First-principles data

- Cu3Ge in P63/mmc: r2SCAN (remark: doubtful) mean nearest-neighbour (NN) spacing 2.572 Å, unit-cell edge length a 5.234 Å; vs expt.: a = 4.169, c = 7.499 Å (D0_18, phase stable above 636 C)
- kotulskite (PdTe) in P63/mmc, vanadium replacing Pd, 1 out of 16: r2SCAN+D3(BJ)-ATM ΔE_sub -0.08 eV
- Ti3PtSi4 in Pm, Mo replacing Ti (site 3 of 3), 1 out of 12: PBEsol average DOS within approximately ±0.4 eV of the Fermi level 0.607 states/eV per atom
- CaPb2Te3 in Immm: r2SCAN+rVV10 m_e* 0.17 m_e
- ZnCrAlS4 in Imma: r2SCAN largest atomic spin magnetic moment 2.872 μ_B
- ordered Ge3.5Si1.5C2 in Cm, neutral Ge vacancy (site 5 of 7), 42 atoms per supercell: HISS average DOS within approximately ±0.4 eV of the Fermi level 0.103 states/eV per atom
- GaAl4P4As in Imm2, (100) face, 7.8 Å slab: HSE06 conduction band minimum below the vacuum level 4.04 eV
- NaO2Cl in C2/c, Br replacing Cl, 1 out of 6: optB88-vdW (remark: doubtful: it includes the strain energy of another functional's geometry) ΔE_sub 0.00 eV
- Au2Al, (110) slab, ≈8 Å thick, Al → Ga substitution at the outermost Al sites: LDA calculated E_gap 0.00 eV
- TiCo8 in I4/mmm, (100) face, 11.2 Å slab: PBEsol total magnetic moment per atom 1.26 μB/atom
- Bi2O2Se in I4/mmm, Gd replacing Bi, 1 out of 10: HSE06 calculated largest energy gap near the Fermi level 1.538 eV, calculated E_LUMO − E_HOMO 1.538 eV, total magnetic moment per cell 7 μ_B, largest atomic spin magnetic moment 6.951 μ_B
- PdAuAl4 in P4/mmm: LDA (remark: doubtful: it includes the strain energy of another functional's geometry) formation energy per atom -0.58 eV/atom
- ZrSn3Se8 in P2/m: HSE06+D3 avg. interlayer spacing 6.383 Å
- MnRuIrGe in F-43m, (110) surface, 6.3 Å film: r2SCAN average DOS within approximately ±0.2 eV of the Fermi level 0.750 states/eV per atom, electron spin polarization in an energy window around E_F 1.60 %, largest atomic spin magnetic moment 4.059 μ_B
- YRuIn3 in Pm-3m, neutral In interstitial, 30-atom cell, chemical potentials of the pure elements: PBEsol formation energy E_f 2.64 eV
- TiWCu in P4/nmm, (100) face, 7.8 Å slab: PBEsol surface energy σ 2.98 J m-2